low-density amorphous InGaZnO₄ (4.75 g/cm³), O atom (bonded to 2 Ga and 1 Zn; 2.98 Å from the defect) at an O vacancy (charge 0; the missing O was bonded to 2 In and 1 Ga; nearest metals Ga at 1.4 Å, In at 1.7 Å, In at 2.3 Å, Ga at 3.3 Å and Zn at 3.8 Å) by LAK on r2SCAN geometries (remark: such values missed their lab check; a learned potential made the glass) → oxygen-17 quadrupolar coupling C_Q 5.11 MHz